Formula & Space group & Functional & Formation energy [eV atom⁻¹] \\
\hline
BaTiVF$_7$ & Cc, No. 9 & r²SCAN & -3.65 \\
LaTa8N & I4mm & r²SCAN & -0.14 \\
YMnAs$_2$ & P2$_1$/m, No. 11 & r²SCAN & -0.99 \\
Ag$_2$PdO$_2$ & Cmmm, No. 65 & HSE06 & -0.23 \\